Simulation summary

YCu2Zn(100) (Pnma), t_film = 6.8 Å
functional: HSE12+SOC
DOS near EF (about ±0.2 eV): 0.367 states/eV per atom

Fr2HCl (R-3m), Cs-for-Fr substitution, on 1 of 14 sublattice sites
functional: DFT (r2SCAN)
cell length a: 4.823 Å
lattice parameter c: 23.92 Å
mean dopant–neighbour distance over the 6 closest atoms: 3.390 Å
lattice volume change on a per-atom basis: -0.424 %

Sn4GeSi7 (P1), Bi substituting for Sn (site 2 of 4), 1 in 12
functional: hybrid DFT (HSE06)
energy of substitution: 0.95 eV

Ge3STe2 (P1)
functional: rev-vdW-DF2
calculated largest gap near EF: 0.438 eV
calculated HOMO-LUMO gap: 0.438 eV

In5Te2SeS2 (C2/m), neutral S interstitial, 30-atom cell, from the pure elements
functional: DFT (r2SCAN)
defect formation energy: 0.46 eV

ordered Sn0.5Ge0.25Si0.25 (I212121), Sb-for-Si substitution, 12.5% Sb doping
functional: DFT (LDA)
calculated HOMO-LUMO gap: 0.000 eV

CsKAgSb (Ama2)
functional: hybrid DFT (HSE06)
calculated largest gap near EF: 1.849 eV
calculated HOMO-LUMO gap: 1.849 eV

TiWMn4 (F-43m)
functional: HISS
DOS near EF (about ±0.4 eV): 0.654 states/eV per atom

TaNb4Si3 (C2/c), In-for-Si substitution (next to 8 Nb and 2 Si), on 1 of 12 sublattice sites
functional: hybrid DFT (HSE06)
energy of substitution: 2.98 eV

RaCoTeO6 (P312)
functional: DFT-PBEsol
DOS near EF (about ±0.4 eV): 0.399 states/eV per atom
spin polarisation in the vicinity of the Fermi level: -80.95 %
largest local spin magnetic moment μ_spin: 0.711 Bohr magnetons

YTaN2O (Pmc21)
functional: mBEEF
remark: doubtful: it includes the strain energy of another functional's geometry
enthalpy of formation: -2.14 eV/atom

In2AlPSb2(100) (I-4m2), t_film = 4.4 Å
functional: DFT (LDA)
E_vac − E_CBM: 4.20 eV

MnIn2HfO6 (R3), neutral Hf-on-Mn antisite, relative to the pure elements, supercell of 40 atoms
functional: hybrid DFT (HSE06)
remark: doubtful: it includes the strain energy of another functional's geometry
defect formation energy: -1.89 eV

Co2ZnSi, (110) surface slab, ~11 Å thick, indexed on the ordered crystal's axes, outermost Co replaced by Fe
functional: DFT (r2SCAN)
DOS near EF (about ±0.2 eV): 0.414 states/eV per atom
spin polarisation in the vicinity of the Fermi level: -6.06 %
largest local spin magnetic moment μ_spin: 2.529 Bohr magnetons

Na2MgZrSe4 (P2/m), neutral Se vacancy (next to 2 Mg, 3 Na and 1 Zr), 32-atom cell
functional: vdW-DF-C09
net magnetic moment of the simulation cell (spin only): 0.003 Bohr magnetons
largest local spin magnetic moment μ_spin: 0.001 Bohr magnetons

CoPtSe4 (P2/m), sheet, 1 layer
functional: r2SCAN+rVV10
mean NN distance: 2.393 Å
thickness between the outermost atoms: 2.762 Å
cell length a: 3.480 Å
lattice parameter b: 6.088 Å